DFT results

| Crystal | Symmetry | System | Theory | Result |
|---|---|---|---|---|
| Ba3Ag4Sn4 | Immm | - | r²SCAN | width of hyperbolic range 0.00 eV; mean interband ε2 from 800 to 2500 nm 21 |
| Ca2AuGe2 | C2/m | - | r²SCAN | states at Fermi level with spin-orbit coupling 0.29 per eV per atom |
| Rb3NiO3 | Cmcm | - | r²SCAN+U | formation energy -1.25 eV/atom |
| ScRu6Ge6 | P6/mmm | 99Ru Mössbauer spectrum | r²SCAN | isomer shift against Ru metal (Ru) -0.49 mm/s; quadrupole coupling (Ru) 0.36 mm/s; field gradient Vzz (Ru) 4.60 ×10²¹ V/m²; field gradient's asymmetry (Ru) 0.90 |
| Pd4Cu3Si | I4/mmm | - | r²SCAN | resistivity times mean free path along worst axis 16.3 ×10⁻¹⁶ Ω m² |
| Ba2Zn4Ge3Bi | P-4m2 | - | r²SCAN | mean Bader charge (Ba) 1.26 e; mean Bader charge (Zn) 0.09 e; mean Bader charge (Ge) -0.81 e; mean Bader charge (Bi) -0.42 e |
| C10H4F2O2S | Pnma | - | r²SCAN+rVV10 | distance to the next valence band 0.00 eV |
| SrPdCuSi2 | I-4m2 | - | r²SCAN | volume 17.9 Å³/atom |